Computed values

HNiOCl(11-20) in P6_3mc, 5.0 Å film by r2SCAN+rVV10 -> largest atomic spin magnetic moment 1.662 Bohr magnetons
SrGa2Al(110) in Pnma, 9.1 Å film by DFT (LDA) -> vacuum work function 3.7 eV
Co3Pd(111) in Pm-3m, 4.1 Å film by DFT (r2SCAN) -> magnetic moment per atom 1.6 μB per atom
AgPd7Al in Imm2 by LAK (remark: doubtful: it includes the strain energy of another functional's geometry) -> formation energy per atom -0.2 eV per atom